Simulation summary

- Cs2NaEuF6 in Fm-3m: r²SCAN site-resolved magnetic moment (Eu) 5.87 μ_B
- FeCo₇ in Pmmm, no. 47: r²SCAN site-resolved magnetic moment (Fe) 2.90 μ_B